## MnGeS4 [C2/m]
r2SCAN+rVV10 results
formation energy: -0.5 eV per atom

## monoclinic HfO<sub>2</sub>, complex formed by a Mg-for-Hf substitution and a W-for-Hf substitution
PBE0 results
(0/−) acceptor level above the valence band: 3.67 eV
(−/2−) double acceptor level above the valence band: 4.38 eV
(2−/3−) triple acceptor level above the valence band: 5.75 eV

## ScMgPt2Ga4 [Amm2], (001) surface, ending in Mg over 2 Ga
DFT-r2SCAN results
vacuum work function: 3.9 eV

## Ag<sub>2</sub>AlGaO<sub>4</sub> [P-3m1], (11-20) surface, Ag2AlGaO4-terminated, with Ag2AlGaO4 beneath
DFT-r2SCAN results
E<sub>surf</sub>: 1.2 J/m²

## In<sub>2</sub>S<sub>4</sub>Sr [Fddd], S-on-In antisite defect, Wyck. 32h, x/a = 0.09, y/b = 0, z/c = 0.95
DFT-HSE06 results
(0/−) acceptor level above the valence band: 1.26 eV
(0/−) acceptor level below the conduction band: 1.96 eV

## Cu<sub>3</sub>Er<sub>2</sub>RbS<sub>5</sub> [Cmcm], (001) surface, RbCuS-terminated, with S beneath, from the bulk band edges
DFT-r2SCAN results
remark: 4f levels left out
electron affinity: 2.1 eV

## wurtzite GaP [P6<sub>3</sub>mc], Mn-for-Ga substitution, in the growth limit that most favours this defect
r2SCAN with HSE06 band edges results
defect formation energy at the valence band maximum (q = -1): 1.48 eV
defect formation energy at the valence band maximum (q = -2): 4.13 eV

## zinc-blende BP [F-43m], vacant B site
r2SCAN with HSE06 band edges results
remark: further charges may be stable
ZPL for capture of a valence-band hole (initial charge state -1): 1.03 eV
relaxation energy E<sub>rel</sub> (hole capture, initial charge -1): 0.09 eV
⟨ħω⟩ (h⁺ capture, initial q = -1): 77 meV
lower bound on the Huang–Rhys factor S for hole capture in charge state -1: 1.2
classical hole capture barrier from the configuration coordinate diagram (initial charge -1): 2.39 eV
luminescence peak if a centre of charge -1 captures a hole radiatively: 0.94 eV

## Cr<sub>2</sub>S<sub>3</sub> [P-31c], (10-10) surface, Cr<sub>3</sub>S<sub>4</sub>-terminated, with Cr<sub>2</sub>S<sub>4</sub> beneath
DFT-r2SCAN results
calculated surface band gap: 0.38 eV

## omega-phase Ti, dilute Sb solute
DFT-r2SCAN results
remark: it replaces Ti
solution enthalpy referenced to the pure solute element: -1.22 eV
enthalpy of dissolution per solute atom at saturation: 0.55 eV
solute relaxation volume: 2.4 Å³ per solute atom

## BiCd2O2(AsO4) [Cmc21], (130) surface, ending in CdO over O, from the bulk band edges
DFT-r2SCAN results
electron affinity: 3.5 eV

## TlTaOBr2Cl2 [C2]
r2SCAN+rVV10 results
ΔE<sub>hull</sub>: 0.0 meV per atom
energy of cohesion: 4.40 eV per atom
ρ: 5.94 g/cc
SOC-corrected formation energy: -1.644 eV per atom